We ran r2SCAN+rVV10 on an MFM capacitor at V = 0 (film: Pca21 Hf0.5Zr0.5O2 (001), both electrodes: RuO2 (100) with O termination) (8 cation planes thick, ordered alloy, rutile RuO2 strained to fit the film, abrupt single-domain model, polarization counted from cubic fluorite, with 1/2 O removed and 1/2 N added for each outermost cation at its top interface, polarized toward the top interface, at the interface that the polarization points away from) (remark: not checked against measurements; an electrode reconstructed; the film became distorted at an interface; the film reconstructed here) and found that its areal density of contacts from the film's Hf to the electrode's Ru is 6.3 per nm², its shortest length of contacts from the film's Hf to the electrode's Ru is 3.05 Å and its mean length of contacts from the film's Hf to the electrode's Ru is 3.20 Å.